Calculated properties

| compound | system | method | remark | result |
|---|---|---|---|---|
| β-Si3N4(0001) with 6.0 Si-H and 6.0 NH per nm² | reaction Si-H* + SiMe3(NMe2) → Si-NMe2* + SiHMe3 (SiMe3(NMe2) = (dimethylamino)trimethylsilane), 1.50 nm² cell | HSE06-D3(BJ)//r²SCAN+rVV10 | r2SCAN+rVV10 missed its lab check on barriers | transition-state energy relative to the adsorbed state 2.14 eV; TS energy relative to separated reactants 1.45 eV |
| low-cristobalite SiO2(101) with 4.9 single silanol groups per square nanometre | reaction O-H* + W(NtBu)2(NMe2)2 → O-W(NtBu)2(NMe2)* + HNMe2 (first ligand exchange), 1.63 nm² cell | ωB97M-V//r²SCAN+rVV10 | r2SCAN+rVV10 missed its lab check on barriers | forward reaction barrier from the adsorbed state 0.19 eV; transition state energy with respect to the isolated reactants -0.98 eV; reverse barrier from the adsorbed products 0.82 eV; energetic span δE, max(Ej − Ei) with state j after state i, desorption included 0.66 eV |
| Ge-terminated Si(001)-(2×1), clean apart from the reaction site, with Ge as the top atomic layer | reaction BCl* → B* + Cl* (decomposition of an adsorbed fragment; the group's Cl moves to a surface Ge atom that is three or more bonds from its site) bridging neighbouring atoms of two dimers in one row (Ge and Ge), 2.36 nm² cell | r²SCAN+rVV10 | this method missed its lab check on barriers; the surface rearranged as it relaxed | Ea 1.27 eV; barrier for the reverse reaction 0.36 eV |
| pristine Pt(111) | reaction MoF6 → MoF5* + F*, 1.07 nm² cell | r²SCAN+rVV10 | this method missed its lab check on barriers; a higher saddle may lie on the way; a structure isn't fully relaxed; its electronic state is in doubt | transition-state energy relative to the adsorbed state 0.88 eV |
| otherwise H-covered 4H-SiC(11-20) | reaction PH2* → PH* + H* (decomposition of an adsorbed fragment; the group's H moves to a surface C atom that is bonded to its site) at two bonded surface atoms (Si-PH2 and bare C), 1.07 nm² cell | RPBE//r²SCAN+rVV10 | r2SCAN+rVV10 missed its lab check on barriers | Ea 0.95 eV; barrier for the reverse reaction 1.72 eV |
| pristine W(110) | reaction Ru(EtCp)2 → C14H17Ru* + H* (by C-H scission; Ru(EtCp)2 = bis(ethylcyclopentadienyl)ruthenium), 1.13 nm² cell | r²SCAN+rVV10 | this method missed its lab check on barriers; crowded by its periodic images; the adsorbed molecule has a nearly broken bond | transition-state energy relative to the adsorbed state 0.34 eV |
| Si(110) surface covered with adsorbed hydrogen | reaction SiHCl(g) + H* → SiH2Cl* (insertion in a surface bond) at a surface Si atom, 1.25 nm² cell | r²SCAN+rVV10 | not checked against measurements | forward reaction barrier from the adsorbed state 0.10 eV; transition state energy with respect to the isolated reactants -0.67 eV; barrier for the reverse reaction 1.79 eV |
| Ru(0001) with 1.0×10¹⁴ cm⁻² O adsorbed on the terrace | etch step *Ru + *O → RuO(g) (the Ru is an adatom, and takes O from the terrace), 1.01 nm² cell | r²SCAN+rVV10 | not checked against measurements | Ea 0.43 eV; reverse barrier from the adsorbed products 0.11 eV |
| a-TiO2 with a surface OH coverage of 4.1 per nm² | reaction O-H* + Mo(NtBu)2(NMe2)2 → O-Mo(NtBu)(NHtBu)(NMe2)2* (Mo(NtBu)2(NMe2)2 = bis(tert-butylimido)bis(dimethylamido)molybdenum), 1.46 nm² cell | rev-vdW-DF2//r²SCAN+rVV10 | r2SCAN+rVV10 missed its lab check on barriers; one patch of a glass that a learned potential made | transition-state energy relative to the adsorbed state 0.24 eV; TS energy relative to separated reactants -1.17 eV |
| amorphous HfO2 with 6.7 OH per nm² | reaction C11H19O2* + H* → Hthd at a full inhibitor layer of 2,2,6,6-tetramethyl-3,5-heptanedione (enol) (bound by Hthd + OH* → C11H19O2* + H2O; 1.7 per nm²), 1.19 nm² cell | ωB97M-V//r²SCAN+rVV10 | r2SCAN+rVV10 missed its lab check on layers' densities and losses; one patch of a glass that a learned potential made | Ea 1.30 eV; energy of reaction to the adsorbed products 1.03 eV; reaction energy ΔE, products fully separated 2.22 eV; gaseous product desorption energy 1.19 eV |
| 0.50 ML O/Mo(110) in the (2×1) phase (3-fold hollow sites) | reaction aniline → NHPh* + H* (by N-H scission, on the surface's metal atoms), 1.12 nm² cell | RPBE//r²SCAN+rVV10 | r2SCAN+rVV10 missed its lab check on barriers | transition-state energy relative to the adsorbed state 1.28 eV; TS energy relative to separated reactants 1.35 eV |
| a-Al2O3 with a surface OH coverage of 7.2 per nm² | reaction HfI4 → HfI3* + I*, 1.11 nm² cell | HSE06-D3(BJ)//r²SCAN+rVV10 | r2SCAN+rVV10 missed its lab check on barriers; includes a surface proton's move; one patch of a glass that a learned potential made; other bonds change too; the slab has a lower form | transition-state energy relative to the adsorbed state 0.31 eV |
| MgCl2(10-14) slab | ligand transfer Cl* + H(Me2amd) → Me2amd* + HCl (Me2amd = N,N'-dimethylacetamidinate), which hands Me2amd to a top Mg atom (originally bonded to 5 Cl), 1.56 nm² cell | HSE06-D3(BJ)//r²SCAN+rVV10 | r2SCAN+rVV10 missed its lab check on barriers; a lower path may exist; the saddle may be that of another motion | intrinsic barrier from the adsorbed state 2.18 eV; TS energy relative to separated reactants 0.71 eV; reverse barrier from the adsorbed products 0.28 eV |
| bare TiN(100) surface | reaction CoCp(CO)2 → Co(CO)2* + C5H5* (CoCp(CO)2 = dicarbonyl(cyclopentadienyl)cobalt), 1.16 nm² cell | optB88-vdW//r²SCAN+rVV10 | r2SCAN+rVV10 missed its lab check on barriers; a higher saddle may lie on the way; a lower path may exist; the adsorbed molecule has a nearly broken bond; the saddle may be that of another motion | transition-state energy relative to the adsorbed state 1.10 eV |
| pristine Cu(111) | reaction CoCp2 → C10H9Co* + H* (by C-H scission; CoCp2 = bis(cyclopentadienyl)cobalt), 0.88 nm² cell | rev-vdW-DF2//r²SCAN+rVV10 | r2SCAN+rVV10 missed its lab check on barriers | transition-state energy relative to the adsorbed state 1.07 eV; TS energy relative to separated reactants 0.00 eV |
| bare Al(111) | etch step HCl(g) → Cl (on 1 Al) + H (on 3 Al) (HCl breaking its H-Cl bond), 1.10 nm² cell | RPBE//r²SCAN+rVV10 | not checked against measurements | intrinsic barrier from the adsorbed state 0.38 eV; TS energy relative to separated reactants 0.39 eV; reverse activation barrier, Ea,rev 1.06 eV |
| clean m-ZrO2(-111) | etch step CF4(g) → CF3 (on 1 O) + F (on 1 Zr) (CF4 breaking its C-F bond), 1.33 nm² cell | RPBE//r²SCAN+rVV10 | not checked against measurements | intrinsic barrier from the adsorbed state 2.07 eV; TS energy relative to separated reactants 2.31 eV; reverse activation barrier, Ea,rev 3.39 eV; highest overall barrier between any state and a later state on the energy profile 2.31 eV |
| Ge(001)-(2×1) with all other surface sites capped by Cl | reaction PH3(g) → PH2* + H* (dissociative adsorption) at the two atoms of one dimer (bare Ge and bare Ge), 2.56 nm² cell | HSE06-D3(BJ)//r²SCAN+rVV10 with a ωB97M-V cluster correction | r2SCAN+rVV10 missed its lab check on barriers | forward reaction barrier from the adsorbed state 1.40 eV; transition state energy with respect to the isolated reactants -0.12 eV; barrier for the reverse reaction 1.70 eV |